Formula & System & Theory & Remark & Result \\
\hline
dissociation of adsorbed SiCl4 into adsorbed SiCl3 and Cl on N-covered, Si-terminated tetragonal MoSi2(112) (7.3 N nm⁻²) & 1.24 nm² cell & harmonic transition-state theory on RPBE//rev-vdW-DF2 & the surface itself rearranges; the layer rearranges into a lower form than its reference; the layer has a lower arrangement that the search missed; may include a further rebuilding of the surface & log10 of the reverse rate constant in s⁻¹ at 300 °C, per site at unit coverages -2.8 \\
bare W(110) & reaction [C5H14NSi]* + MoCp2H2 → H* + [C5H14NSi]MoH(C5H5)2* (MoCp2H2 = bis(cyclopentadienyl)dihydridomolybdenum) at a full inhibitor layer of (dimethylamino)trimethylsilane (bound by SiMe3(NMe2) → SiC5H14N* + ½ H2; 2.0 per nm²), 1.48 nm² cell, gas at 10 Pa & transition-state theory on r2SCAN+rVV10 & not checked against measurements; a structure isn't fully relaxed; from a constrained structure, not a true saddle; with estimated vibrations & log10 of the attempt frequency for reaction from the adsorbed state in s⁻¹ at 250 °C 12.0; base-10 logarithm of the unimolecular rate constant from the adsorbed state in s⁻¹ at 250 °C -27.7 \\